Computed values

K2NiF4-type Rb₂MgF₄ (I4/mmm, No. 139) / r²SCAN / Froehlich coupling parameter of the electron polaron: 4.01 / electron-polaron binding energy Eb: 178 meV / e⁻ polaron eff. mass: 1.3 m_e / effective longitudinal optical phonon frequency: 42 meV
Y2Ni2O7 (Fd-3m) / r2SCAN+U / Froehlich coupling parameter of the electron polaron: 0.737 / electron-polaron binding energy Eb: 36 meV / e⁻ polaron eff. mass: 1.1 m_e / Fröhlich electron-phonon coupling parameter for holes: 0.944 / hole polaron stabilization energy: 47 meV / polaron-renormalised hole mass: 1.9 m_e
CaFe2O4-type BaDy₂O₄ / r²SCAN / Froehlich coupling parameter of the electron polaron: 2.35 / electron-polaron binding energy Eb: 152 meV / e⁻ polaron eff. mass: 1.1 m_e / Fröhlich electron-phonon coupling parameter for holes: 4.64 / hole polaron stabilization energy: 312 meV / effective longitudinal optical phonon frequency: 63 meV
calcium amidoborane (CaB₂N₂H₁₀) (C2, No. 5) / r2SCAN+rVV10 and r2SCAN / Froehlich coupling parameter of the electron polaron: 2.50 / electron-polaron binding energy Eb: 130 meV / e⁻ polaron eff. mass: 1.2 m_e / Fröhlich electron-phonon coupling parameter for holes: 4.48 / hole polaron stabilization energy: 242 meV / effective longitudinal optical phonon frequency: 50 meV
Ag₂InBS₄ (I4̄, No. 82) / r²SCAN / Froehlich coupling parameter of the electron polaron: 0.428 / electron-polaron binding energy Eb: 15 meV / e⁻ polaron eff. mass: 0.22 m_e / Fröhlich electron-phonon coupling parameter for holes: 0.876 / hole polaron stabilization energy: 30 meV / polaron-renormalised hole mass: 0.96 m_e
magnesium titanium oxide (Mg₆TiO₈) (Fm3̄m, No. 225) / r²SCAN / Froehlich coupling parameter of the electron polaron: 5.81 / Fröhlich electron-phonon coupling parameter for holes: 6.44 / effective longitudinal optical phonon frequency: 85 meV
sodium strontium gallium arsenide (Na₃Sr₃GaAs₄) (P6₃mc, No. 186) / r2SCAN+rVV10 and r2SCAN / Froehlich coupling parameter of the electron polaron: 0.716 / electron-polaron binding energy Eb: 17 meV / e⁻ polaron eff. mass: 0.22 m_e / Fröhlich electron-phonon coupling parameter for holes: 1.12 / hole polaron stabilization energy: 26 meV / polaron-renormalised hole mass: 0.47 m_e
Ag4InF7 (P-1) / r²SCAN / Froehlich coupling parameter of the electron polaron: 4.41 / electron-polaron binding energy Eb: 115 meV / e⁻ polaron eff. mass: 1.8 m_e / Fröhlich electron-phonon coupling parameter for holes: 15.3 / effective longitudinal optical phonon frequency: 25 meV